Simulation summary

near-interfacial interstitial C in a stack of nitrided SiO2 on the polar faces of 4H-SiC (0.6 Å into the amorphous SiO2 from interface 2, the C face, (000-1), of 4H-SiC against nitrided SiO2, bonded to 1 C + 1 O at charge +2, bonded to 1 C + 1 O + 1 Si at charge -2) was studied in HISS (remark: one site in one model; includes a wider rearrangement of the stack; the same calculation in HSE06 missed its lab check), where its E_t − E_v (+2/0), 4H-SiC equals 0.51 eV.